## diamond cubic Si (Fd-3m), interstitial Tc, charge -1, spin 1, about Td symmetry, nucleus: Si with 4 Si at 2.31 to 2.36 Å, 4.77 Å from the atom with the most spin, mean of 4 alike
DD-PBE0 on HSE06 geometries results
remark: sensitive to the k-mesh
integrated spin magnetization in the atom's Voronoi volume: 0.013 electrons